Calculated properties

formula & space group & case & method & remark & result \\
\hline
decomposition of surface-bound CH3C(C)CCH3 to surface-bound CH3C(C)CCH2 and hydrogen adatom on Ru(0001) & - & - & r2SCAN+rVV10//rev-vdW-DF2 & not checked against measurements & surface reaction energy ΔE, each adsorbate in its own cell -0.35 eV \\
methylated amorphous SiO2 (a model of SiOCH), with 2.8 Si-CH3 and 1.4 OH per nm² & - & H2 adsorbed on a full inhibitor layer of acetic acid (bound by AcOH + OH* → C2H3O2* + H2O; 0.7 per nm²), 1.45 nm² cell & ωB97M-V//r2SCAN+rVV10 & r2SCAN+rVV10 missed its lab check on layers' densities and losses; one patch of a glass that a learned potential made; the slab may have a lower form & molecular E_ads, negative for exothermic adsorption -0.09 eV \\
symmetric [1-100] tilt GB on the (11-27) plane in hcp Re & - & - & r2SCAN & not checked against measurements; may depend on the cell's size & work of separation relative to the crystal's relaxed free surfaces 5.45 J m⁻² \\
β-gallium oxide & - & vacancy-H pair (V(O)–H(i)), O site with Ga coordination number 4 and average bond distance 2.01 Å, supercell moment 0 μB for charge +3, 1 μB for charge +2, metastable atomic arrangement for charge +2 & HSE06 & one charge is never the lowest (negative U); the pair isn't bound at some charges; the host also self-traps holes; such energies were too low in their lab check & vertical emission energy for radiative capture of a hole by the defect in charge state +2 2.50 eV \\
a-HfO2 slab with 6.7 surface OH per nm² & - & (cyclopentadienyl)tris(dimethylamido)hafnium adsorbed on a full inhibitor layer of HCOOH (bound by HCOOH + OH* → CHO2* + H2O; 6.7 per nm²), less one molecule per cell,, 1.19 nm² supercell & HSE06-D3(BJ)//r2SCAN+rVV10 & not checked against measurements; one patch of a glass that a learned potential made & molecular E_ads, negative for exothermic adsorption -1.10 eV \\
Pca2₁ Hf0.5Zr0.5O2 with 3.12% Mg on cation sites, compensated by vacancies on 1.56% of O sites & - & (001) film with εxx = εyy = -2% in the film plane, one quasirandom Zr16Hf15MgO63 supercell, monodomain, index 1 for the long axis, index 3 for the polarization direction relative to fluorite & PBEsol & not checked against measurements; functionals disagree widely & piezoelectric constant e33 -0.60 C/m² \\
initially bare RuAl(110), after adsorbing 23.9 H per nm² & - & removal of one surface atom as RuH2(g), 1.00 nm² cell & r2SCAN+rVV10 & not checked against measurements; an upper bound; r2SCAN+rVV10's magnetism here may be an artefact & removal energy at the easiest site found, with any ligands taken from the surface 6.37 eV \\
amorphous In-Ga-Zn oxide (In:Ga:Zn = 2:1:2) & - & Ga atom (neighbours O at 1.79, 1.86, 1.91 and 1.93 Å; nearest metal Zn at 2.88 Å; 3.27 Å from the defect) at interstitial H (charge 0; as H on metal; nearest metals Zn at 1.7 Å, Zn at 2.0 Å, In at 3.1 Å, Ga at 3.1 Å and Zn at 3.3 Å) & HSE06 on r2SCAN geometries & a learned potential made the glass; the structure isn't a minimum in HSE06; this form is never the stable one in HSE06 & spin-up minus spin-down s-electron count in the atomic PAW sphere -0.002 electrons; np↑ − np↓ within the atomic PAW sphere -0.002 electrons; d-projected spin population within the atomic PAW sphere 0.001 electrons \\
aqueous cleavage of the Si-O bond of Si(OH)-O at a corner of the prism Si6O9, on the edge between its two triangles, whose other corners bear H (a cluster model of SiO2) by HF2⁻ & - & associative alternative to the lowest reaction path identified, at 1 M etchant with 3 more explicit waters & LC-ωPBE-D3(BJ)/SMD//B3LYP-D4 & this method missed its lab check & Gibbs free energy barrier at 25 °C (largest rise from the reactants or any preceding minimum) 62.6 kJ/mol \\
F-for-O substitution in a freestanding monolayer of SnO & - & - & HSE06 & not checked against measurements & formation energy when neutral (from F2 gas and O2 gas) 0.29 eV \\
Si (silicon) & - & C-C pair (C(i)–C(i)), charge -1, spin 1/2, about Cs symmetry, nucleus: Si with 4 Si at 2.31 to 2.36 Å, 3.35 Å from the atom with the most spin, mean of 2 alike & r2SCAN on HSE06 geometries & the isotropic part lacks core polarization & A_iso(²⁹Si) -54.9 MHz; b(²⁹Si) (A∥ = a + 2b) -4.18 MHz \\
CH3Cl on unpassivated, bare Cu(111) & - & non-dissociative adsorption, θ = 1.14 nm⁻² & r2SCAN+rVV10 & - & E_def,surf 0.03 eV; ΔE_def of the adsorbate 0.00 eV; interaction energy between the distorted adsorbate and distorted surface -0.47 eV; E_ads,nl (nonlocal dispersion part of the adsorption energy) -0.23 eV; ΔZPE_ads 0.02 eV; maximum harmonic frequency of the adsorbate 3168 cm-1 \\
gas-phase dissociation GeHMe2⁺ → GeHMe + CH3⁺ & - & - & ωB97M-V//ωB97X-D3(BJ) & not checked against measurements & reaction energy for dissociation at 0 K 5.12 eV \\
Pt & Fm-3m & slip by 1/6[11-2] on (111), under 3% compressive strain along the plane's normal, counting the work against that constant stress & r2SCAN & - & Burgers vector magnitude of the slip 1.609 angstrom \\
low-density amorphous structure of InGaZnO4 at 5.53 grams per cubic centimetre & - & O atom (bonded to 1 In and 3 Zn; 3.07 Å from the defect) at an O vacancy holding two H (charge 0; as two H on metals; the missing O was bonded to 2 In and 1 Zn; nearest metals In at 2.0 Å, Zn at 2.1 Å, In at 2.1 Å, Zn at 3.6 Å and Zn at 3.6 Å) & LAK on r2SCAN geometries & such values missed their lab check; a learned potential made the glass; the sign means little, as η is near 1 & ¹⁷O quadrupolar coupling constant C_Q -2.85 MHz \\
gas-phase dissociative electron attachment e⁻ + BMe(NMe2) → B(NMe2) + CH3⁻ & - & - & CCSD(T)//ωB97X-D3(BJ) & not checked against measurements & thermochemical threshold at 0 K 2.75 eV \\